Within PET-MAD-S 1.6 (machine-learned potential), CsNbCl6 (R-3m) is found to have a ΔEf of -1.76 eV per atom. Within hybrid DFT (HSE06), rhombohedral S3SiZn (R-3, no. 148) is found to have a ΔEf of -0.62 eV per atom. tetragonal Co2NiTa (P4/mmm, no. 123) was studied in r²SCAN-L, where its ΔEf equals -0.24 eV per atom. Within mBEEF, α-silver gallium oxide (R-3m, no. 166) (remark: doubtful: it includes the strain energy of another functional's geometry) is found to have a ΔEf of -1.42 eV per atom. rhombohedral CGe4 (R3m, no. 160) was studied in DFT (r2SCAN), where its ΔEf equals 0.49 eV per atom. Within DFT (r2SCAN), rhombohedral GaO3Sc (R32, no. 155) is found to have a ΔEf of -2.91 eV per atom. orthorhombic Cr2V3W7 (Immm, no. 71) was studied in SevenNet-0 (machine-learned potential), where its ΔEf equals -0.19 eV per atom. Within DFT-PBEsol, rhombohedral HInSe2 (R3m, no. 160) is found to have a ΔEf of -0.27 eV per atom. Within DFT (LDA), NbCo4Al (F-43m) is found to have a ΔEf of -0.29 eV per atom. monoclinic Au2Bi2CsK3 (Pm, no. 6) was studied in DFT (r2SCAN), where its ΔEf equals -0.52 eV per atom. Within r²SCAN+D3(BJ)-ATM, RaZrO3 (Pm-3m) is found to have a ΔEf of -3.57 eV per atom. Within PET-OMAD-S (machine-learned potential), VPdSi2 (P4/mmm) is found to have a ΔEf of -0.40 eV per atom.